First-principles data

Formula, Space group, System, Theory, WF [eV]
Co3Al2Si, P4/mmm, "(100) surface, ending in half a plane of Al2Si over 3 Co", r2SCAN meta-GGA, 4.13
As3BiGa4(011) surface, "Amm2, orthorhombic", terminated by half a plane of Ga over Ga and 2 As, r2SCAN+rVV10, 4.13
PrV2Al20, Fd-3m, "(100) surface, ending in 2 Al over 4 Al (out of PrAl4) and 2 Al", r2SCAN meta-GGA, 4.55
Ge2MnRuY(103) surface, "I-4m2, tetragonal", terminated by half a plane of Mn over Ru, r2SCAN meta-GGA, 3.66
Cu3Mg2Si(0001) surface, "P6_3/mmc, hexagonal", terminated by half a plane of Mg over 3 Cu, r2SCAN meta-GGA, 3.76
BCeRh3(110) surface, "Pm-3m, cubic", terminated by 2 Rh over CeRhB, r2SCAN meta-GGA, 3.93
AlGaPt4Sc2(0001) surface, "P-3m1, trigonal", terminated by Sc over Pt and Al, r2SCAN meta-GGA, 2.39
Ba2Mg17(11-20) surface, "R-3m, rhombohedral", terminated by half a plane of Mg over Ba2Mg5, r2SCAN meta-GGA, 3.17
In4Pt3Sr2(11-20) surface, "P-62m, hexagonal", terminated by 2 In over 2 Sr, r2SCAN meta-GGA, 3.36
Al21Pt8(110) surface, "I4_1/a, tetragonal", "terminated by Al over Al, Al and PtAl", r2SCAN meta-GGA, 4.44
B4Ir3Sc(11-20) surface, "P6_3/m, hexagonal", terminated by B over Ir, r2SCAN meta-GGA, 4.92
Nd2AlGe6, C2/m, "(11-1) surface, ending in half a plane of Ge over 3 Ge", r2SCAN meta-GGA, 4.12
CoU(211) surface, "I2_13, cubic", terminated by U over Co (out of CoU) and CoU, r2SCAN meta-GGA, 3.28
Fe2Si2Tm(001) surface, "I4/mmm, tetragonal", terminated by half a plane of Tm over Si, r2SCAN meta-GGA, 2.75
diniobium carbide (Nb2C), "P-3m1, trigonal", "(10-10) face, terminated by Nb over C", r2SCAN meta-GGA, 3.23
Ca3Rh4Al12, P63/mmc, "(10-11) surface, ending in Al over 2 Ca", r2SCAN meta-GGA, 3.24